We ran r²SCAN on a Ga atom (bonded to 4 O; 3.34 Å from the defect) at an O vacancy (charge +2; the missing O was bonded to 3 In and 1 Zn; nearest metals Zn at 1.7 Å, In at 2.2 Å, In at 2.3 Å, Ga at 3.1 Å and Ga at 3.3 Å) in amorphous-phase InGaZnO₄ (remark: such values missed their lab check; a learned potential made the glass; includes a lasting rearrangement of the glass) and found that its C_Q(⁷¹Ga) is 21.4 MHz and its quadrupolar asymmetry is 0.20.